Simulation summary

- bare Co(0001), surface Co atom (bonded to H and 9 Co, and to Si of the adsorbate; 0.1 Å above the adsorbate-free surface's top heavy atom; one of 3 alike) beside the adsorbed product of the step SiH2* → SiH* + H* (earlier: SiH4 dissociates at its bond to H, then the fragment gives H to the face), coverage 1.19 per nm²: r²SCAN ΔSCF on r²SCAN+rVV10 geometries (remark: its lab check passed, but had no case like this; the product may have lower forms; about the mean of a spin-split line) binding energy offset of the cobalt 2p3/2 photoemission peak from the substrate's own peak 0.01 eV, initial-state term of ΔEB(Co 2p3/2) relative to the substrate line -0.03 eV, screening component of the substrate-referenced cobalt 2p3/2 binding-energy shift 0.04 eV